Formula, Space group, Case, Theory, Density of states N(E) averaged over approximately E_F ± 0.2 eV [states/eV per atom]
tetragonal RuNiCu₃, I4mm, "-2.4% biaxial strain in the (110) plane, other dimensions held", LAK, 0.869
hexagonal NbWTe₄, P6̄m2, -, DFT (LDA), 0.586